r2SCAN predicts that Li2IrO3 (space group P-1, triclinic) has a m_e* (DOS) of 9.5 m0, a N_c at 300 K of 7.3e+20 per cm³, an energy separation between the two lowest conduction bands of 1.67 eV, a hole effective mass m_p* of 3.4 m0, a valence-band density-of-states effective mass of 6.8 m0 and an effective valence band density of states (300 K) of 4.5e+20 per cm³.

r2SCAN predicts that CaLaMgAg (space group P4mm) has a Curie temperature of 27 K, a mean-field critical temperature of 58 K, a Curie–Weiss θ of 58 K and a magnon bandwidth W of 207 meV.

r2SCAN+rVV10 gives 197Au Mössbauer spectroscopy of AuV2Te6 (space group C2/m, monoclinic) an electric quadrupole splitting at the gold nucleus of -3.61 mm/s, a gold electric field gradient (V_zz) of -34.0 ×10²¹ V/m² and an Au quadrupolar asymmetry parameter η_Q of 0.06.

r2SCAN+SOC gives Sr2Pb2CuFeO6 (space group Pnc2, orthorhombic) a m_L(Fe) with spins along the a direction of 0.018 Bohr magnetons and a Fe orbital magnetic moment (spin quantization axis along c) of 0.018 Bohr magnetons.

r2SCAN+rVV10 gives Mn(SeO4)2 (space group C2/m) (at 300 K) a heat-carrier mean free path (median) of 6.1 nm and a thermal-conductivity-weighted median phonon lifetime of 2.0 ps.

r2SCAN predicts that TiIrZn (space group Cmcm, orthorhombic) has an absolute value of eQV_zz/h at the iridium nucleus of 101 MHz and a highest ν_NQR(Ir) of 51.1 MHz.

HSE06 gives Rb2Sc2UTe6 (space group C2/m, monoclinic) a calculated minimum vertical gap between the valence and conduction bands of 1.81 eV.

r2SCAN gives 197Au Mössbauer spectroscopy of La3Au2Zn3 (space group Cmcm, orthorhombic) an electric quadrupole splitting at the gold nucleus of 3.64 mm/s, a gold electric field gradient (V_zz) of 33.1 ×10²¹ V/m² and an Au quadrupolar asymmetry parameter η_Q of 0.48.

r2SCAN predicts that HgAsO3 (space group P-31m, trigonal) has a mercury electric field gradient (V_zz) of -34.0 ×10²¹ V/m², a Hg quadrupolar asymmetry parameter η_Q of 0.00, an absolute value of eQV_zz/h at the mercury nucleus of 318 MHz and a highest ν_NQR(Hg) of 159 MHz.

r2SCAN+U+rVV10 shifted to the HSE06 gap gives Tl2NiI2Cl2 (space group Fmmm, orthorhombic) a birefringence Δn at long wavelengths of 0.123 and a Δn(589 nm) of 0.092.

r2SCAN predicts that ScHf2CuAu2Zn3 (space group Amm2) has a gold electric field gradient (V_zz) of 28.1 ×10²¹ V/m², an Au quadrupolar asymmetry parameter η_Q of 0.19, an absolute value of eQV_zz/h at the gold nucleus of 371 MHz and a highest ν_NQR(Au) of 187 MHz.

r2SCAN with HSE06's shift predicts that amorphous Sb34Ge32Te34 (remark: a learned potential made the glass; this method failed a lab check: Tauc gap, between like materials) has a calculated Tauc gap of 0.334 eV.

r2SCAN+rVV10 gives Cs2AgHgCl6 (space group I4/mmm, tetragonal) a mercury electric field gradient (V_zz) of -33.2 ×10²¹ V/m², a Hg quadrupolar asymmetry parameter η_Q of 0.01, an absolute value of eQV_zz/h at the mercury nucleus of 311 MHz and a highest ν_NQR(Hg) of 155 MHz.

r2SCAN predicts that Ca2YZn (space group P4mm) has an yttrium electric field gradient (V_zz) of 2.96 ×10²¹ V/m², a zinc electric field gradient (V_zz) of 0.82 ×10²¹ V/m², an absolute value of eQV_zz/h at the zinc nucleus of 2.43 MHz and a highest ν_NQR(Zn) of 0.728 MHz.

HSE06+SOC predicts that YAl3C3 (space group P63/mmc) has an intrinsic S at 300 K of -99 μV/K.

r2SCAN+U gives MnPdF6 (space group R-3) a hole effective mass m_h* in the (001) plane of 7.7 m0 and a hole effective mass along c of 11 m0.

r2SCAN predicts that FeB-type LaSi has a plasma frequency of 2.39 eV, a root-mean-square Fermi velocity of 2.79 ×10⁵ m/s, a ρλ of 27.4 ×10⁻¹⁶ Ω m², a minimum plasma energy ħω_p of 1.93 eV, a maximum plasma frequency of 3.05 eV and a resistivity × MFP along the best axis of 19.5 ×10⁻¹⁶ Ω m².

r2SCAN predicts that MnNi4Pt (space group Cmmm) has a platinum electric field gradient (V_zz) of -2.60 ×10²¹ V/m² and a Pt quadrupolar asymmetry parameter η_Q of 0.80.

r2SCAN gives MgPd3Au3 (space group P6_3/m, hexagonal) a gold electric field gradient (V_zz) of 7.23 ×10²¹ V/m², an Au quadrupolar asymmetry parameter η_Q of 0.01, an absolute value of eQV_zz/h at the gold nucleus of 95.6 MHz and a highest ν_NQR(Au) of 47.8 MHz.

r2SCAN gives NZP-type CaZr4(PO4)6 (at 300 K) a phonon frequency below which 50% of the heat is carried for a grain size of 100 nm of 73 1/cm and a phonon frequency below which 90% of the heat is carried for a grain size of 100 nm of 251 1/cm.

r2SCAN+SOC gives VTeI (space group P2_1/m, monoclinic) a MCA constant of 0.085 MJ/m³ and a MCA energy of 0.046 meV per magnetic atom.

HSE06 predicts that KBa2CeF8 (space group I-4m2, tetragonal) has a calculated band gap of 4.8 eV.

r2SCAN predicts that BaAuSi (space group P-6m2, hexagonal) has an absolute value of eQV_zz/h at the gold nucleus of 390 MHz and a highest ν_NQR(Au) of 195 MHz.

r2SCAN gives YbPd3 (space group Pm-3m, cubic) an orbital-resolved DOS at E_F for Yb 5d (eV⁻¹ per Yb atom) of 0.42, an orbital-resolved DOS at E_F for Yb 4f (eV⁻¹ per Yb atom) of 4.21 and an orbital-resolved DOS at E_F for Pd 4d (eV⁻¹ per Pd atom) of 0.59.